First-principles data

NiAg [R-3m, rhombohedral] / MACE-MPA-0 (machine-learned potential) (remark: without LO-TO splitting) / highest phonon wavenumber at q = 0 (without LO–TO splitting): 211 cm⁻¹
A15 Zr3Au [Pm-3n], +2% biaxial strain in the (110) plane / EAM (force field) / strain energy: 4.076 meV/atom / mean in-plane stress σ∥ (positive = tensile): 1.413 GPa
SrSc2TiO6 [R3] / RPBE / average volume per atom: 12.9 Å3/atom
Na11Tl3Mn2O9 [P3, trigonal] / PBE+U / unit cell dimension a: 6.621 Å / c-axis lattice parameter: 11.57 Å
manganese(II) iodide, 2D sheet, uniaxial strain of +2% parallel to the shortest primitive vector / HSE / electron affinity: 2.98 eV
gallium bismuthide [F-43m, cubic], lattice parameters set to GaSb values / GGA-PBE / bulk modulus K: 59 GPa
Ba2Ta2O7 [Fd-3m, cubic] / revPBE / calculated Eg^dir: 0.898 eV
Co5Pd [Amm2, orthorhombic], +1.5% equibiaxial strain in (001) / GGA-PBEsol / average DOS within approximately ±0.4 eV of the Fermi level: 0.985 states/eV per atom / DOS spin polarization near EF: -64.36 % / largest single-site spin moment (m_max): 1.748 Bohr magnetons / mean in-plane stress σ∥ (positive = tensile): 5.835 GPa